{"compound": "cubic CoNi3Se4", "space_group": "P-43m", "method": "r²SCAN", "site moments (Ni) [μB]": -0.07, "site moments (Co) [μB]": 1.67}
{"compound": "monoclinic LiNaSe2Sn", "space_group": "C2/m", "method": "r2SCAN+rVV10", "calculated least direct gap with spin-orbit coupling [eV]": 1.49}
{"compound": "trigonal K3O8S2Tl", "space_group": "P-3m1", "method": "r²SCAN", "mean Bader basin volume (K) [Å³]": 20.5, "mean Bader basin volume (Tl) [Å³]": 30.2, "mean Bader basin volume (S) [Å³]": 3.6, "mean Bader basin volume (O) [Å³]": 17.4}
{"compound": "Fe2Ga3O12Y3 garnet", "method": "r2SCAN+U", "magnetic moment [μB per atom]": 0.00}